First-principles data

We ran scalar-relativistic Hartree-Fock on an isolated pair of neutral Zr and Lu atoms (lowest electronic state found, relative to the separate atoms) (remark: not checked against measurements) and found that its E_int at R = 2.4 Å is -0.033 eV. When the isolated neutral Mg–Ag diatomic system (lowest electronic state found, relative to the separate atoms) is calculated with scalar-relativistic PBE0 (remark: not checked against measurements), the E_int at R = 0.5 Å is 1085.8 eV, the E_int at R = 0.6 Å is 617.6 eV, the E_int at R = 0.7 Å is 373.6 eV, the E_int at R = 0.8 Å is 236.3 eV, the E_int at R = 0.9 Å is 153.1 eV and the E_int at R = 1 Å is 98.49 eV. We ran scalar-relativistic CCSD(T) on the isolated neutral Rb–Sn diatomic system (lowest electronic state found, relative to the separate atoms) (remark: not checked against measurements) and found that its E_int at R = 0.4 Å is 5232.5 eV, its E_int at R = 0.45 Å is 3696.3 eV, its E_int at R = 0.5 Å is 2699.0 eV, its E_int at R = 0.6 Å is 1554.5 eV, its E_int at R = 0.7 Å is 941.9 eV and its E_int at R = 0.8 Å is 572.6 eV. When the isolated neutral Al–Tc diatomic system (lowest electronic state found, relative to the separate atoms) is calculated with scalar-relativistic Hartree-Fock (remark: not checked against measurements), the E_int at R = 1.8 Å is 3.755 eV, the E_int at R = 2 Å is 1.494 eV and the E_int at R = 2.2 Å is 0.477 eV. We ran scalar-relativistic PBE0 on an isolated pair of neutral Ru and Bi atoms (lowest electronic state found, relative to the separate atoms) (remark: not checked against measurements) and found that its E_int at R = 0.9 Å is 488.6 eV, its E_int at R = 1 Å is 311.3 eV and its E_int at R = 1.1 Å is 202.6 eV. When the isolated neutral Mg–Mo diatomic system (lowest electronic state found, relative to the separate atoms) is calculated with scalar-relativistic r²SCAN (remark: not checked against measurements), the E_int at R = 1.8 Å is 5.089 eV, the E_int at R = 2 Å is 2.659 eV, the E_int at R = 2.2 Å is 1.023 eV, the E_int at R = 2.4 Å is 0.129 eV, the E_int at R = 2.6 Å is -0.307 eV and the E_int at R = 2.8 Å is -0.478 eV. We ran scalar-relativistic PBE0 on an isolated pair of neutral Al and Cu atoms (lowest electronic state found, relative to the separate atoms) (remark: not checked against measurements) and found that its E_int at R = 0.5 Å is 741.1 eV, its E_int at R = 0.6 Å is 428.1 eV, its E_int at R = 0.7 Å is 257.4 eV, its E_int at R = 0.8 Å is 151.4 eV, its E_int at R = 0.9 Å is 89.49 eV and its E_int at R = 1 Å is 54.33 eV. When an isolated pair of neutral Si and Ag atoms (lowest electronic state found, relative to the separate atoms) is calculated with scalar-relativistic r²SCAN (remark: not checked against measurements), the E_int at R = 0.2 Å is 11685.9 eV, the E_int at R = 0.25 Å is 7176.1 eV, the E_int at R = 0.3 Å is 4746.4 eV, the E_int at R = 0.35 Å is 3308.2 eV, the E_int at R = 0.4 Å is 2337.6 eV and the E_int at R = 0.45 Å is 1673.5 eV. When an isolated pair of neutral P and Fe atoms (lowest electronic state found, relative to the separate atoms) is calculated with scalar-relativistic r²SCAN (remark: not checked against measurements), the E_int at R = 0.5 Å is 783.2 eV, the E_int at R = 0.6 Å is 454.1 eV, the E_int at R = 0.7 Å is 271.1 eV, the E_int at R = 0.8 Å is 157.5 eV, the E_int at R = 0.9 Å is 92.02 eV and the E_int at R = 1 Å is 55.23 eV. When an isolated pair of neutral K and Cu atoms (lowest electronic state found, relative to the separate atoms) is calculated with scalar-relativistic MP2 (remark: not checked against measurements), the E_int at R = 1.1 Å is 46.03 eV, the E_int at R = 1.2 Å is 29.25 eV, the E_int at R = 1.3 Å is 18.41 eV, the E_int at R = 1.4 Å is 11.55 eV, the E_int at R = 1.5 Å is 7.250 eV and the E_int at R = 1.6 Å is 4.542 eV. When the isolated neutral Mn–Ga diatomic system (lowest electronic state found, relative to the separate atoms) is calculated with scalar-relativistic ωB97M-V (remark: not checked against measurements), the E_int at R = 0.25 Å is 8256.0 eV, the E_int at R = 0.3 Å is 5353.8 eV, the E_int at R = 0.35 Å is 3674.4 eV, the E_int at R = 0.4 Å is 2550.3 eV, the E_int at R = 0.45 Å is 1754.0 eV and the E_int at R = 0.5 Å is 1236.0 eV. When the isolated neutral Kr–Sb diatomic system (lowest electronic state found, relative to the separate atoms) is calculated with scalar-relativistic PBE0 (remark: not checked against measurements), the E_int at R = 3.5 Å is 0.097 eV and the E_int at R = 3.75 Å is 0.039 eV. We ran scalar-relativistic r²SCAN on the isolated neutral Li–I diatomic system (lowest electronic state found, relative to the separate atoms) (remark: not checked against measurements) and found that its E_int at R = 0.8 Å is 88.39 eV, its E_int at R = 0.9 Å is 57.58 eV, its E_int at R = 1 Å is 38.82 eV, its E_int at R = 1.1 Å is 26.75 eV, its E_int at R = 1.2 Å is 18.38 eV and its E_int at R = 1.3 Å is 12.24 eV. We ran scalar-relativistic CCSD(T) on the isolated neutral K–Ca diatomic system (lowest electronic state found, relative to the separate atoms) (remark: not checked against measurements) and found that its E_int at R = 3 Å is 0.710 eV, its E_int at R = 3.25 Å is 0.326 eV, its E_int at R = 3.5 Å is 0.092 eV and its E_int at R = 3.75 Å is -0.033 eV. When an isolated pair of neutral F and Na atoms (lowest electronic state found, relative to the separate atoms) is calculated with scalar-relativistic Hartree-Fock (remark: not checked against measurements), the E_int at R = 0.35 Å is 723.1 eV, the E_int at R = 0.4 Å is 507.3 eV, the E_int at R = 0.45 Å is 362.0 eV, the E_int at R = 0.5 Å is 263.2 eV, the E_int at R = 0.6 Å is 147.3 eV and the E_int at R = 0.7 Å is 89.70 eV. When the isolated neutral P–Ge diatomic system (lowest electronic state found, relative to the separate atoms) is calculated with scalar-relativistic MP2 (remark: not checked against measurements), the E_int at R = 0.5 Å is 953.0 eV, the E_int at R = 0.6 Å is 537.1 eV, the E_int at R = 0.7 Å is 303.3 eV, the E_int at R = 0.8 Å is 180.2 eV, the E_int at R = 0.9 Å is 112.6 eV and the E_int at R = 1 Å is 72.81 eV. When the isolated neutral Co–Pt diatomic system (lowest electronic state found, relative to the separate atoms) is calculated with scalar-relativistic MP2 (remark: not checked against measurements; lacks spin-orbit coupling, which matters here), the E_int at R = 1 Å is 147.3 eV, the E_int at R = 1.1 Å is 88.70 eV, the E_int at R = 1.2 Å is 53.34 eV, the E_int at R = 1.3 Å is 31.65 eV and the E_int at R = 1.4 Å is 18.31 eV. We ran scalar-relativistic r²SCAN on an isolated pair of neutral Li and Be atoms (lowest electronic state found, relative to the separate atoms) (remark: not checked against measurements) and found that its E_int at R = 1.2 Å is 5.407 eV, its E_int at R = 1.3 Å is 4.163 eV, its E_int at R = 1.4 Å is 3.059 eV, its E_int at R = 1.5 Å is 2.174 eV, its E_int at R = 1.6 Å is 1.482 eV and its E_int at R = 1.8 Å is 0.576 eV. We ran scalar-relativistic CCSD(T) on the isolated neutral Mn–Cd diatomic system (lowest electronic state found, relative to the separate atoms) (remark: not checked against measurements) and found that its E_int at R = 2.4 Å is 0.922 eV, its E_int at R = 2.6 Å is 0.437 eV, its E_int at R = 2.8 Å is 0.191 eV and its E_int at R = 3 Å is 0.072 eV. When the isolated neutral K–In diatomic system (lowest electronic state found, relative to the separate atoms) is calculated with scalar-relativistic LDA (remark: not checked against measurements), the E_int at R = 1.2 Å is 67.05 eV, the E_int at R = 1.3 Å is 46.21 eV, the E_int at R = 1.4 Å is 31.92 eV, the E_int at R = 1.5 Å is 22.13 eV, the E_int at R = 1.6 Å is 15.41 eV and the E_int at R = 1.8 Å is 7.549 eV. When the isolated neutral Te–Lu diatomic system (lowest electronic state found, relative to the separate atoms) is calculated with scalar-relativistic LDA (remark: not checked against measurements), the E_int at R = 0.9 Å is 436.8 eV, the E_int at R = 1 Å is 278.6 eV, the E_int at R = 1.1 Å is 181.5 eV, the E_int at R = 1.2 Å is 119.5 eV, the E_int at R = 1.3 Å is 78.89 eV and the E_int at R = 1.4 Å is 52.07 eV. We ran scalar-relativistic MP2 on the isolated neutral Ne–Zr diatomic system (lowest electronic state found, relative to the separate atoms) (remark: not checked against measurements; less sure, as one determinant describes the pair poorly) and found that its E_int at R = 0.9 Å is 102.1 eV and its E_int at R = 1 Å is 66.93 eV. When an isolated pair of neutral K and I atoms (lowest electronic state found, relative to the separate atoms) is calculated with scalar-relativistic CCSD(T) (remark: not checked against measurements), the E_int at R = 0.9 Å is 268.8 eV, the E_int at R = 1 Å is 186.3 eV, the E_int at R = 1.1 Å is 130.4 eV, the E_int at R = 1.2 Å is 91.11 eV, the E_int at R = 1.3 Å is 63.24 eV and the E_int at R = 1.4 Å is 44.28 eV. We ran scalar-relativistic Hartree-Fock on an isolated pair of neutral Zn and Hf atoms (lowest electronic state found, relative to the separate atoms) (remark: not checked against measurements; lacks spin-orbit coupling, which matters here) and found that its E_int at R = 1.6 Å is 14.43 eV, its E_int at R = 1.8 Å is 7.494 eV, its E_int at R = 2 Å is 3.966 eV, its E_int at R = 2.2 Å is 2.150 eV, its E_int at R = 2.4 Å is 1.206 eV and its E_int at R = 2.6 Å is 0.698 eV.